First-principles data

MACE-MPA-0+D3(BJ) (machine-learned potential) gives Ga7AlTe3Se5 (space group P3m1) an elastic stiffness constant C44 of 13.30 GPa and a Voigt-Reuss-Hill Poisson ratio ν_VRH of 0.265.
PBEsol gives GaAl4N2As3 (space group I-4m2, No. 119) (on the lattice of InAl4N2As3) an elastic stiffness constant C44 of 63.60 GPa, a Voigt-Reuss-Hill Poisson ratio ν_VRH of 0.263, an isotropic aggregate VP of 5.997 km/s, a transverse sound velocity vt of the polycrystalline aggregate of 3.403 km/s and a Debye temperature derived from elastic moduli of 433.2 K.
MACE-MPA-0 (machine-learned potential) predicts that CdZn2O3 (space group P3m1, No. 156) has an elastic stiffness constant C44 of 17.52 GPa, a Voigt-Reuss-Hill Poisson ratio ν_VRH of 0.385, an isotropic aggregate VP of 5.021 km/s, a transverse sound velocity vt of the polycrystalline aggregate of 2.169 km/s and a Debye temperature derived from elastic moduli of 303.9 K.
rVV10 predicts that rock-salt thorium mononitride has an elastic stiffness constant C44 of 74.67 GPa, a Voigt-Reuss-Hill Poisson ratio ν_VRH of 0.285, an isotropic aggregate VP of 5.016 km/s, a transverse sound velocity vt of the polycrystalline aggregate of 2.750 km/s and a Debye temperature derived from elastic moduli of 349.4 K. Experimentally, it has a Debye temperature of 284 K (calorimetric).
MACE-MPA-0 (machine-learned potential) predicts that InSc2Ni (space group P4/mmm, No. 123) has an elastic stiffness constant C44 of 49.43 GPa, a Voigt-Reuss-Hill Poisson ratio ν_VRH of 0.286, an isotropic aggregate VP of 4.830 km/s, a transverse sound velocity vt of the polycrystalline aggregate of 2.643 km/s and a Debye temperature derived from elastic moduli of 327.7 K.
MACE-MPA-0 (machine-learned potential) predicts that uranium diarsenide (space group P4/nmm, No. 129) has an elastic stiffness constant C44 of 52.93 GPa, a Voigt-Reuss-Hill Poisson ratio ν_VRH of 0.265, an isotropic aggregate VP of 4.111 km/s, a transverse sound velocity vt of the polycrystalline aggregate of 2.325 km/s and a Debye temperature derived from elastic moduli of 278.2 K.
PET-OMAD-S (machine-learned potential) gives NaCu2LaSb2 (space group P-3m1, No. 164) an elastic stiffness constant C44 of 22.18 GPa, a Voigt-Reuss-Hill Poisson ratio ν_VRH of 0.215, an isotropic aggregate VP of 3.430 km/s, a transverse sound velocity vt of the polycrystalline aggregate of 2.066 km/s and a Debye temperature derived from elastic moduli of 238.8 K.
PET-MAD-S 1.6 (machine-learned potential) gives BaAgCuPb2 (space group P4/nmm, No. 129) an elastic stiffness constant C44 of 23.58 GPa, a Voigt-Reuss-Hill Poisson ratio ν_VRH of 0.322, an isotropic aggregate VP of 2.905 km/s, a transverse sound velocity vt of the polycrystalline aggregate of 1.488 km/s and a Debye temperature derived from elastic moduli of 166.0 K.